{"formula": "SrInRhO4", "sg": "Pnma", "xc": "r2SCAN meta-GGA", "V/N [A^3/atom]": 12.4}
{"formula": "YBiFeMoO7", "sg": "Cc", "xc": "r2SCAN+rVV10", "V/N [A^3/atom]": 12.5}
{"formula": "BaCaGe", "sg": "Pnma", "xc": "r2SCAN meta-GGA", "V/N [A^3/atom]": 33.4}
{"formula": "PrNiGe3", "sg": "Cmmm", "xc": "r2SCAN meta-GGA", "V/N [A^3/atom]": 18.9}
{"formula": "Zr2Ti6Mn6Fe9Be", "sg": "R-3m", "xc": "r2SCAN meta-GGA", "V/N [A^3/atom]": 13.9}
{"formula": "NiTiB6N6F6", "sg": "P-3", "xc": "r2SCAN+rVV10", "V/N [A^3/atom]": 10.1}
{"formula": "Ag3NiNbO5", "sg": "P4mm", "xc": "r2SCAN+U", "V/N [A^3/atom]": 13.9}
{"formula": "Ta2MoN5", "sg": "C2/m", "xc": "r2SCAN meta-GGA", "V/N [A^3/atom]": 12.5}
{"formula": "Y2NiSiO6", "sg": "Cmc21", "xc": "r2SCAN+U", "V/N [A^3/atom]": 13.6}
{"formula": "BiSi2O4", "sg": "P1", "xc": "r2SCAN+rVV10", "V/N [A^3/atom]": 17.3}
{"formula": "Ru2Cu3", "sg": "P-3m1", "xc": "r2SCAN meta-GGA", "V/N [A^3/atom]": 12.5}
{"formula": "LaFe2Ga6", "sg": "P4/mmm", "xc": "r2SCAN meta-GGA", "V/N [A^3/atom]": 16.9}
{"formula": "Ca2CuIn", "sg": "Fmmm", "xc": "r2SCAN meta-GGA", "V/N [A^3/atom]": 25.8}
{"formula": "Cu4MoO5", "sg": "P21", "xc": "r2SCAN meta-GGA", "V/N [A^3/atom]": 13.1}
{"formula": "Li4Fe4GeAs3", "sg": "P4mm", "xc": "r2SCAN meta-GGA", "V/N [A^3/atom]": 15.4}
{"formula": "NaRh2NbO6", "sg": "R3", "xc": "r2SCAN meta-GGA", "V/N [A^3/atom]": 11.1}